Calculated properties

With vdW-DF3-opt1, we obtain for ZnCdSb2Te4Cl2 in C2/m (remark: doubtful: it includes the strain energy of another functional's geometry) an enthalpy of mixing ΔH_mix from the C2/m end members CdSbTe2Cl and ZnSbTe2Cl of 14.07 meV per atom.